Computed values

PBE gives a Sn atom occupying a Ga lattice site (Sn_{Ga}) (site 4 of 4) in ordered Ga₀.₈Al₀.₂P (space group R3m, no. 160) (25% Sn) a computed electronic gap between occupied and empty levels of 0.000 eV.